Calculations on a neutral Nb vacancy (V_{Nb}) (site 2 of 4) in Nb₃As₂P (No. 44) (36 atoms per supercell) with BEEF-vdW yield a DOS within ~0.4 eV of EF of 0.485 states/eV per atom.
With optB86b-vdW, we obtain for HfZrO2 (P321) a DOS within ~0.4 eV of EF of 0.068 states/eV per atom.
With r2SCAN, we obtain for a neutral P vacancy (V_{P}) (5-fold site) in Sr₂ScPd₇P₃ (No. 119) (26 atoms per supercell) a DOS within ~0.4 eV of EF of 0.406 states/eV per atom.
With LDA, we obtain for Ti₂VO₆ (No. 58) a DOS within ~0.4 eV of EF of 0.340 states/eV per atom, a DOS spin polarization near EF of 82.99 % and a largest local magnetic moment (spin contribution) of 0.935 μ_B.
With PBEsol, we obtain for ScTiSi (No. 129) a DOS within ~0.4 eV of EF of 0.924 states/eV per atom.
Calculations on Cd substituting for Ag in SrMg4AgZn2 (R-3m) (14.3% Cd) with r2SCAN-L yield a DOS within ~0.4 eV of EF of 0.441 states/eV per atom.
Calculations on a neutral Cu vacancy (V_{Cu}) in CuSO₄ (No. 112) (24 atoms per supercell) with r2SCAN yield a DOS within ~0.4 eV of EF of 0.141 states/eV per atom, a DOS spin polarization near EF of -51.78 %, a total spin moment ms of the cell of 5 μ_B and a largest local magnetic moment (spin contribution) of 0.876 μ_B.
Calculations on Co-site Cu (Cu_{Co}) in TiCo₂Ga (No. 225) (substitution level 1/16) with PBEsol yield a DOS within ~0.4 eV of EF of 0.595 states/eV per atom, a DOS spin polarization near EF of 25.89 %, a total spin moment ms of the cell of 6.185 μ_B and a largest local magnetic moment (spin contribution) of 0.740 μ_B.
Calculations on YCu3P2 (C2/m) with r2SCAN yield a DOS within ~0.4 eV of EF of 0.225 states/eV per atom.
With PBEsol, we obtain for Ba₃ZrRu₂O₉ (No. 194) a DOS within ~0.4 eV of EF of 0.473 states/eV per atom.
Calculations on BaMgZn₂Ga₂ (No. 164) with r2SCAN+SOC yield a DOS within ~0.4 eV of EF of 0.410 states/eV per atom.
Calculations on a neutral Al vacancy in AgCu2Al (P4mm) (32-atom cell) with LDA yield a DOS within ~0.4 eV of EF of 0.283 states/eV per atom.
Calculations on BaCoSi₂ (No. 59) with r2SCAN+SOC yield a DOS within ~0.4 eV of EF of 0.504 states/eV per atom.
Calculations on a neutral Pd vacancy (V_{Pd}) (site 2 of 2) in Pd₆InSb (No. 123) (32 atoms per supercell) with HISS yield a DOS within ~0.4 eV of EF of 0.229 states/eV per atom.
Calculations on Co substituting for Ir in Ba6IrPt2 (R-3) (1 in 4) with PBEsol yield a DOS within ~0.4 eV of EF of 0.722 states/eV per atom.
With r2SCAN, we obtain for a neutral Ni self-interstitial (Niᵢ) in Pd₃NiSe₄ (No. 84) (32 atoms per supercell) (remark: doubtful: the average over energy may be far from the value at the Fermi level itself, and can even change the other way) a DOS within ~0.4 eV of EF of 0.362 states/eV per atom.
Calculations on Zr substituting for Ti in Ti2Nb2GaC3 (P63/mmc) (25% Zr) with WC yield a DOS within ~0.4 eV of EF of 0.454 states/eV per atom.
Calculations on Ca₂MgPt₄Al₃ (No. 115) with r2SCAN+SOC yield a DOS within ~0.4 eV of EF of 0.383 states/eV per atom.
With PBEsol, we obtain for N-site O (O_{N}) (next to 6 Ti) in Ti₂V₂AlN₃ (No. 194) (O doping level: 5.56%) a DOS within ~0.4 eV of EF of 0.528 states/eV per atom.
With LDA, we obtain for Pt-site Al (Al_{Pt}) (next to 3 Pt and 3 Te) in mitrofanovite Pt₃Te₄ (substitution level 1/12) a DOS within ~0.4 eV of EF of 0.387 states/eV per atom.
Calculations on a neutral S vacancy (V_{S}) (site 3 of 4) in NbW₂MoS₈ (No. 44) (24 atoms per supercell) with optB88-vdW yield a DOS within ~0.4 eV of EF of 0.362 states/eV per atom.
Calculations on a neutral Fe vacancy (V_{Fe}) in LiSr₄Fe₃O₁₂ (No. 229) (40 atoms per supercell) with LDA yield a DOS within ~0.4 eV of EF of 0.607 states/eV per atom, a DOS spin polarization near EF of 18.83 %, a total spin moment ms of the cell of 14.6 μ_B and a largest local magnetic moment (spin contribution) of 2.349 μ_B.
With LDA, we obtain for a neutral Au vacancy (V_{Au}) (12-fold site) in Au₅AgGa (No. 123) (28 atoms per supercell) a DOS within ~0.4 eV of EF of 0.310 states/eV per atom.
With PBEsol, we obtain for Cr₆FeCoB₄ (No. 38) a DOS within ~0.4 eV of EF of 0.758 states/eV per atom and an excess enthalpy over a mechanical mixture of Fmm2 Cr₃FeB₂ and Fmm2 Cr₃CoB₂ of -1.364 meV/atom.